DFT results

At the LDA level, As4 Ga5 P1 (space group I-4) shows an energy of formation of -0.35 eV/atom.
According to MACE-MPA-0 (machine-learned potential), Al2 Ge1 O6 Zr1 (space group P-3m1) (remark: doubtful: it relaxed to a cell whose proportions differ from the given one's by over 8%; without LO-TO splitting) has a top optical phonon of 586 cm-1.